Computed values

r²SCAN+rVV10 gives Ga3 Se1 in #166 a principal plasma energy ratio ħω_p,mid/ħω_p,max of 1, a flat-surface solar absorptance of 28 %, a visible light transmission (VLT) at 10 nm film thickness of 13 %, a localised surface plasmon Q factor (−ε$_1$/ε$_2$) for 633 nm light of 0.39, a reflectance at 633 nm of 70 % and a ΔR between polarizations at 633 nm of 3 points.

HSE06 with spin-orbit coupling predicts that Ge1 In1 Se3 in #162 (plane: (1 0 0), donors: 10, acceptors: 10, bias: 0.3, permittivity: 4.25) has a calculated difference between the lowest direct and fundamental band gaps (E$_{dir}$ − E$_g$) of 0.20 eV and a conduction-band density of states mass m$_d$* on the n-type side of 0.19 m_e.

G0W0 with spin-orbit coupling predicts that defect chalcopyrite ZnGa$_2$S$_4$ has a calculated energy gap of 3.9 eV.

PBEsol+U predicts that Ni1 O6 Rh1 Te1 in #102 has an optical permittivity ε$_{opt}$ of 9.81, a lowest optical phonon frequency at Γ of 101 cm-1, a highest Γ-point phonon frequency including LO–TO splitting of 729 cm-1 and an average polar-mode frequency ⟨ω⟩ of 280 cm-1.

r2SCAN meta-GGA gives Ba1 P2 Sn2 in #166 a r2SCAN λ$_{ep}$ at a hole doping of 0.05 h⁺/atom of 0.142, a r2SCAN logarithmically averaged phonon energy ħω_log at a doping of 0.05 holes per atom of 14.6 meV, an anisotropic T$_c$ at a doping of 0.05 holes per atom (r2SCAN) of 0.0 K and a r2SCAN T$_c$ for p-type doping of 0.05 holes per atom of 0.0 K.

scattering in proportion to the density of states in r²SCAN with spin-orbit coupling gives K2 Pd3 Se4 in #70 (temperature: 600, doping: 19) an n-type Seebeck coefficient S (10¹⁹ cm⁻³, 600 K, DOS-proportional scattering) of -431 uV/K and a Seebeck coefficient at 600 K and a hole concentration of 10¹⁹ cm⁻³ (scattering rate proportional to the DOS) of 450 uV/K.

r2SCAN meta-GGA predicts that the (10$\bar{1}$0) facet of greenockite (CdS) has an E$_{surf}$ of 0.4 J m-2.

r2SCAN meta-GGA predicts that Ga2 Ge1 Pd5 in #55 has a principal plasma energy ratio ħω_p,mid/ħω_p,max of 0.88, a flat-surface solar absorptance of 38 %, a visible light transmission (VLT) at 10 nm film thickness of 30 %, a localised surface plasmon Q factor (−ε$_1$/ε$_2$) for 633 nm light of 0.20, a reflectance at 633 nm of 57 % and a ΔR between polarizations at 633 nm of 2 points.

r²SCAN+rVV10 gives a Se3 Ti1(101) slab in #11 an E$_{surf}$ of 0.3 J m-2.

r2SCAN meta-GGA gives chalcopyrite CdSiAs2 in I-42d a largest principal value of the r2SCAN BTE lattice thermal conductivity tensor at 300 K of 7.86 W m⁻¹ K⁻¹.

r2SCAN meta-GGA predicts that N2 Y1 Zr1 in #166 has a relative spread of the superconducting gap over the Fermi surface (r2SCAN, with any SOC correction) of 41 %, a clean-limit London penetration depth (r2SCAN, with any spin-orbit correction) of 39 nm, a clean-limit coherence length (r2SCAN, with any SOC correction) of 461 nm, a λ × mean-squared phonon energy from r2SCAN (SOC correction included, if any) of 909 meV² and an Allen-Dynes logarithmic average frequency ω$_{ln}$ (r2SCAN, any SOC correction included) of 37.5 meV.

HSE06 hybrid DFT gives DyPSe4 in P-1 (remark: 4f moments left out) a net magnetic moment μ of 0.0 μB/atom.